According to r2SCAN with half a core hole, a random O atom in amorphous In-Ga-Zn-O (In:Ga:Zn = 3:1:2) (defects: none) (remark: such values missed their lab check; a learned potential made the glass) has a mean O K-edge centroid energy for 32 sites (528–548 eV window, 1 eV broadening, calibrated against the experimental ZnO peak) of 538.65 eV, an O K-edge XANES centroid energy (min. of 32 sites, range 528–548 eV, broadening 1 eV, calibrated to the expt. ZnO peak) of 538.26 eV, a max E_centroid across 32 sites for O K-edge XAS (528–548 eV, 1 eV broadening, calibrated on the measured ZnO peak) of 539.39 eV, a 1-standard-deviation spread in the center of gravity of the O K-edge absorption spectrum over 32 sites of 0.27 eV, an O K-edge XAS centroid (528–548 eV, 1 eV broadening, calibrated to the measured ZnO peak, averaged over the 4 O sites bonded to 3 In) of 538.53 eV and a site-averaged O K-edge NEXAFS centroid for the 8 atoms with a first coordination shell of 3 In and 1 Zn (528–548 eV window, 1 eV broadening, calibrated to the experimental peak position of ZnO) of 538.50 eV.
At the r2SCAN with a full core hole level, a random O atom in amorphous In-Ga-Zn-O (In:Ga:Zn = 1:3:2) (defects: none) (remark: such values missed their lab check; a learned potential made the glass) shows a site-averaged O K-edge NEXAFS centroid for the 8 atoms with a first coordination shell of 2 Ga and 1 Zn (528–548 eV window, 1 eV broadening, calibrated to the experimental peak position of ZnO) of 538.72 eV, an O K-edge XAS centroid (528–548 eV, 1 eV broadening, calibrated to the measured ZnO peak, averaged over the 6 O sites bonded to 3 Ga) of 538.78 eV, a site-averaged O K-edge NEXAFS centroid for the 3 atoms with a first coordination shell of 2 In and 1 Ga (528–548 eV window, 1 eV broadening, calibrated to the experimental peak position of ZnO) of 538.28 eV and an O K-edge NEXAFS centroid position (528 to 548 eV, broadened by 1 eV, energy axis calibrated on the experimental ZnO peak, mean of the 3 absorbing sites with a first coordination shell of 1 In, 1 Ga and 1 Zn) of 538.76 eV.
According to r2SCAN with a full core hole, the O atom (of those within 4 Å) whose 1s level changes most at an O vacancy (charge +2) in amorphous In-Ga-Zn oxide (In:Ga:Zn = 1:2:1) (remark: such values missed their lab check; a learned potential made the glass; some sites include a lasting rearrangement of the glass) has a max E_centroid across 16 sites for O K-edge XAS (528–548 eV, 1 eV broadening, calibrated on the measured ZnO peak) of 538.99 eV, a 1-standard-deviation spread in the center of gravity of the O K-edge absorption spectrum over 16 sites of 0.25 eV, a mean change in the oxygen K-edge X-ray absorption onset energy of the same atom on introducing the defect (16 sites) of -0.09 eV, a shift in the O K-edge onset energy relative to the same atom in the defect-free structure, lowest value among 16 sites of -0.83 eV, a shift in the O K-edge onset energy relative to the same atom in the defect-free structure, highest value among 16 sites of 0.51 eV and a variability (1 SD) of the O K-edge absorption threshold shift across 16 sites of 0.36 eV.
At the r2SCAN with a full core hole level, the O atom (of those within 4 Å) whose 1s level changes most at an O vacancy (charge +2) in amorphous In-Ga-Zn oxide (In:Ga:Zn = 5:1:3) (remark: such values missed their lab check; a learned potential made the glass; some sites aren't minima in HSE06; some sites include a lasting rearrangement of the glass) shows a mean O K-edge centroid energy for 16 sites (528–548 eV window, 1 eV broadening, calibrated against the experimental ZnO peak) of 538.36 eV, an O K-edge XANES centroid energy (min. of 16 sites, range 528–548 eV, broadening 1 eV, calibrated to the expt. ZnO peak) of 537.89 eV, a max E_centroid across 16 sites for O K-edge XAS (528–548 eV, 1 eV broadening, calibrated on the measured ZnO peak) of 538.78 eV, a 1-standard-deviation spread in the center of gravity of the O K-edge absorption spectrum over 16 sites of 0.28 eV, a site-averaged O K-edge NEXAFS centroid for the 3 atoms with a first coordination shell of 2 In and 2 Zn (528–548 eV window, 1 eV broadening, calibrated to the experimental peak position of ZnO) of 538.45 eV and a site-averaged O K-edge NEXAFS centroid for the 4 atoms with a first coordination shell of 3 In and 1 Zn (528–548 eV window, 1 eV broadening, calibrated to the experimental peak position of ZnO) of 538.17 eV.